First-principles data

* α-cristobalite SiO2(101) with 4.9 single silanols per nm², reaction O-SiH(NMe2)2* + OH → O-SiH(NMe2)(OH)* + NMe2 (ligand's substitution by a radical; following O-H* + SiH(NMe2)3 → O-SiH(NMe2)2* + HNMe2; the grafted Si is bonded to one O of the surface), 1.63 nm² cell: rev-vdW-DF2//r²SCAN+rVV10 (remark: not checked against measurements; a higher saddle may lie on the way) barrier height measured from the separated reactants -1.76 eV, backward activation energy from the adsorbed product complex 0.46 eV, overall energy barrier including desorption (largest rise from any state to a subsequent one) 0.72 eV
* amorphous-phase GeS2, reaction Ge-S + HBr → Ge-Br + H-S of one molecule with one Ge-S bond, site selected as typical, Ge–S distance 2.21 Å, first shell of 4 S for the attacked Ge and 2 Ge for the leaving S, Ge–S–Ge = 98°: rev-vdW-DF2 on r²SCAN+rVV10 geometries (remark: barely checked against measurements; a learned potential made the glass; probably about 0.2 eV too low, to judge by coupled cluster on molecules; leaves out any barrier to the bond's final parting) saddle-point energy (isolated molecule + pristine glass taken as zero) 0.95 eV, E_act with respect to the molecule's most favorable state next to the bond 0.60 eV
* amorphous-phase CaMgSi2O6, reaction Ca-O + NH3 → Ca-NH2 + H-O of one molecule with one Ca-O bond, lowest located in a site search for this bond type: rev-vdW-DF2 on r²SCAN+rVV10 geometries (remark: barely checked against measurements; a learned potential made the glass; probably about 0.2 eV too low, to judge by coupled cluster on molecules; the search is unsure in glasses with a metal; the attacked bond doesn't fully break) saddle-point energy (isolated molecule + pristine glass taken as zero) 0.83 eV
* non-crystalline SiC hydrogenated to 42 at.% H (cell formula Si40C44H60), reaction Si-Si + H2S → Si-SH + H-Si of one molecule with one Si-Si bond, at one 2.21 Å bond picked for a low transition state, with the attacked Si bonded to 1 H, 2 C and 1 Si, and the leaving Si to 3 C and 1 Si at angles of 88°, 100° and 115° to the bond: r²SCAN on r²SCAN+rVV10 geometries (remark: barely checked against measurements; the glass is a bond-switching model; other bonds change too; probably about 0.2 eV too low, to judge by coupled cluster on molecules; the attacked bond doesn't fully break) saddle-point energy (isolated molecule + pristine glass taken as zero) 1.48 eV, E_act with respect to the molecule's most favorable state next to the bond 1.09 eV
* amorphous-phase ZrSiO4, reaction Si-O + NH3 → Si-NH2 + H-O of one molecule with one Si-O bond, mean of representative bonds, n = 3: PBE0-D3(BJ) on r²SCAN+rVV10 geometries (remark: barely checked against measurements; a learned potential made the glass; probably about 0.2 eV too low, to judge by coupled cluster on molecules; the search is unsure in glasses with a metal; at some sites a higher saddle may lie on the way) saddle-point energy (isolated molecule + pristine glass taken as zero) 2.07 eV
* amorphous-phase La2Si2O7, reaction La-O + NH3 → La-NH2 + H-O of one molecule with one La-O bond, breaking one 2.16 Å bond picked so that both TS and product lie low in energy, where the target La has 6 bonds to O and the outgoing O has 3 to La, the breaking one meeting the others at 127° and 138°: r²SCAN on r²SCAN+rVV10 geometries (remark: barely checked against measurements; a learned potential made the glass; probably about 0.2 eV too low, to judge by coupled cluster on molecules; the search is unsure in glasses with a metal; the attacked bond doesn't fully break) saddle-point energy (isolated molecule + pristine glass taken as zero) 0.22 eV, E_act with respect to the molecule's most favorable state next to the bond 1.07 eV
* BSG dielectric containing four boron atoms per 15 silicon atoms (represented by Si30B8O72), reaction B-O + HCl → B-Cl + H-O of one molecule with one B-O bond, at a representative 1.37 Å B–O bond, attacked B coordinated by 3 O, leaving O by 1 B and 1 Si, B–O–Si angle 131°: r²SCAN on r²SCAN+rVV10 geometries (remark: barely checked against measurements; the glass is a bond-switching model; probably about 0.2 eV too low, to judge by coupled cluster on molecules; the highest of 2 saddles) saddle-point energy (isolated molecule + pristine glass taken as zero) 1.10 eV, E_act with respect to the molecule's most favorable state next to the bond 1.04 eV
* amorphous Al2SiO5, reaction Si-O + H2 → Si-H + H-O of one molecule with one Si-O bond, lowest found in a search over such bonds: r²SCAN+rVV10 (remark: barely checked against measurements; a learned potential made the glass; probably about 0.2 eV too low, to judge by coupled cluster on molecules; the search is unsure in glasses with a metal; the attacked bond doesn't fully break) saddle-point energy (isolated molecule + pristine glass taken as zero) 1.42 eV
* amorphous GeSe2, reaction Se-Se + CH3OH → Se-OCH3 + H-Se of one molecule with one Se-Se bond, mean over 3 typical bonds: r²SCAN on r²SCAN+rVV10 geometries (remark: barely checked against measurements; a learned potential made the glass; probably about 0.2 eV too low, to judge by coupled cluster on molecules; at some sites it includes a lasting rearrangement of the glass) saddle-point energy (isolated molecule + pristine glass taken as zero) 2.34 eV
* non-crystalline SiOₓ of composition x = 1.75 (Si40O70 cell), reaction Si-O + HCl → Si-Cl + H-O of one molecule with one Si-O bond, mean of representative bonds, n = 3: rev-vdW-DF2 on r²SCAN+rVV10 geometries (remark: barely checked against measurements; the glass is a bond-switching model; probably about 0.2 eV too low, to judge by coupled cluster on molecules) saddle-point energy (isolated molecule + pristine glass taken as zero) 1.72 eV, E_act with respect to the molecule's most favorable state next to the bond 1.48 eV
* amorphous Al2O3 at zero adsorbate coverage, ligand transfer O* + MoF6 → O-MoF5* + F*, which hands F to a top Al atom (originally bonded to 3 O), cell area 1.11 nm²: HSE06-D3(BJ)//r²SCAN+rVV10 (remark: not checked against measurements; a higher saddle may lie on the way; one patch of a glass that a learned potential made) E_TS − E_separated reactants -2.39 eV, activation barrier in the reverse direction 0.19 eV
* amorphous-phase GeO2, reaction Ge-O + HCl → Ge-Cl + H-O of one molecule with one Ge-O bond, site selected as typical, Ge–O distance 1.74 Å, first shell of 4 O for the attacked Ge and 2 Ge for the leaving O, Ge–O–Ge = 126°: rev-vdW-DF2 on r²SCAN+rVV10 geometries (remark: barely checked against measurements; a learned potential made the glass; probably about 0.2 eV too low, to judge by coupled cluster on molecules; the highest of 2 saddles; the attacked bond doesn't fully break) saddle-point energy (isolated molecule + pristine glass taken as zero) 0.70 eV, E_act with respect to the molecule's most favorable state next to the bond 0.76 eV